| Formula | Symmetry | System | experimental value | Theory | Remark | Result |
|---|---|---|---|---|---|---|
| AlInGa4P2Sb4 | #8 | - | - | r2SCAN+SOC | - | DOS near EF (about ±0.4 eV) 0.054 states/eV per atom |
| Ta2NiAl3 | P63/mmc | at 10 GPa | - | r2SCAN+rVV10 | - | DOS near EF (about ±0.4 eV) 0.383 states/eV per atom |
| IrAl5 | #140 | - | - | TM | - | DOS near EF (about ±0.4 eV) 0.318 states/eV per atom |
| Pt6Cd3Ag | #6 | - | - | GGA-PBEsol | - | DOS near EF (about ±0.4 eV) 0.548 states/eV per atom; Voigt–Reuss–Hill shear modulus 57.08 GPa; Young's modulus (Voigt–Reuss–Hill average) 156.2 GPa; maximum zone-centre vibrational frequency of the computational cell 210.3 cm^-1; ΔE_mix vs. R-3m Pt3Ag2 and R-3m Pt3Cd2 -18.77 meV per atom; νH 0.368 |
| InScCu2 | #71 | - | - | HSE | - | DOS near EF (about ±0.4 eV) 0.275 states/eV per atom |
| TiTa3Nb2C6 | #156 | - | - | vdW-DF3-opt2 | - | DOS near EF (about ±0.4 eV) 0.329 states/eV per atom |
| ordered NbAs0.125P0.875 | #35 | +1.6% (010) biaxial strain, out-of-plane dimension fixed | - | HSE | - | DOS near EF (about ±0.4 eV) 0.143 states/eV per atom; E(ε) − E(0) 11.06 meV per atom; mean in-plane stress (negative in compression) 6.729 GPa |
| HfTa2Pt2S10 | #12 | -0.75% biaxial strain parallel to (100) | - | r2SCAN+D3(BJ) | - | DOS near EF (about ±0.4 eV) 0.282 states/eV per atom; E(ε) − E(0) 0.892 meV per atom; mean in-plane stress (negative in compression) -0.996 GPa |
| CoNi3 | #12 | - | CoNi3 (Fm-3m): ordered moment 1.9 μB (for Co, neutron diffraction) | r²SCAN | - | DOS near EF (about ±0.4 eV) 1.062 states/eV per atom; spin polarisation in the vicinity of the Fermi level -72.88 %; highest spin magnetic moment among all atomic sites 1.943 μB |
| Co2NiZnN | #123 | - | - | HSE | - | DOS near EF (about ±0.4 eV) 0.149 states/eV per atom; spin polarisation in the vicinity of the Fermi level -20.70 %; highest spin magnetic moment among all atomic sites 1.645 μB |
| MnN | #139 | - | MnN (θ, tetragonally distorted rocksalt, I4/mmm): ordered moment 3.3 μB (for Mn, 298 K, neutron powder diffraction) | HSE03 | - | DOS near EF (about ±0.4 eV) 0.217 states/eV per atom; highest spin magnetic moment among all atomic sites 3.739 μB |
| ZrTiNbN3 | P312 | - | - | SCAN | - | DOS near EF (about ±0.4 eV) 0.508 states/eV per atom |
| La5YSnSiC2 | #71 | - | - | HSE | - | DOS near EF (about ±0.4 eV) 0.405 states/eV per atom; Voigt–Reuss–Hill shear modulus 49.00 GPa; Young's modulus (Voigt–Reuss–Hill average) 119.4 GPa; maximum zone-centre vibrational frequency of the computational cell 440.1 cm^-1; νH 0.218; polycrystalline longitudinal sound velocity 4.800 km/s |
| Ti4SnGeAs2Te4 | #121 | pressurized to 3 GPa | - | LDA | - | DOS near EF (about ±0.4 eV) 0.492 states/eV per atom |
| Rh3Au | #221 | - | - | GGA-PBEsol | - | DOS near EF (about ±0.4 eV) 1.683 states/eV per atom; spin polarisation in the vicinity of the Fermi level -2.24 %; Voigt–Reuss–Hill shear modulus 98.58 GPa; Young's modulus (Voigt–Reuss–Hill average) 262.0 GPa; maximum zone-centre vibrational frequency of the computational cell 216.4 cm^-1; highest spin magnetic moment among all atomic sites 0.109 μB |
| Mg3Pd6Ag2Au | #12 | +1.6% biaxial strain parallel to (001) | - | MVS | - | DOS near EF (about ±0.4 eV) 0.299 states/eV per atom |
| Ti3GeTe8 | #3 | - | - | HSE | - | DOS near EF (about ±0.4 eV) 0.468 states/eV per atom |
| Mg2Zn3Al | #166 | - | - | r²SCAN | - | DOS near EF (about ±0.4 eV) 0.299 states/eV per atom |
| Pd5Sn7 | I4mm | -1.5% uniaxial strain along [100] | - | r2SCAN+SOC | - | DOS near EF (about ±0.4 eV) 0.352 states/eV per atom |
| Y2Fe4SiGe3 | Amm2 | - | - | GGA-PBEsol | - | DOS near EF (about ±0.4 eV) 0.949 states/eV per atom; Voigt–Reuss–Hill shear modulus 62.03 GPa; Young's modulus (Voigt–Reuss–Hill average) 162.8 GPa; maximum zone-centre vibrational frequency of the computational cell 404.5 cm^-1; highest spin magnetic moment among all atomic sites 0.434 μB; ΔE_mix vs. I4/mmm YFe2Ge2 and I4/mmm YFe2Si2 -0.941 meV per atom |
| TaVB4 | #191 | superlattice, 1/1 stacking | - | HISS+SOC | - | DOS near EF (about ±0.4 eV) 0.279 states/eV per atom |
| HfV2Rh9 | #164 | +1.6% biaxial strain parallel to (0001) | - | HSE | - | DOS near EF (about ±0.4 eV) 0.449 states/eV per atom; E(ε) − E(0) 12.34 meV per atom; mean in-plane stress (negative in compression) 8.709 GPa |
| Ti4GeSi7 | P4mm | - | - | r²SCAN | - | DOS near EF (about ±0.4 eV) 0.707 states/eV per atom |
| BaSr2NbSn2O9 | #156 | - | - | mTASK | doubtful: a missing or small moment may come from starting with too little spin, or none | DOS near EF (about ±0.4 eV) 0.341 states/eV per atom |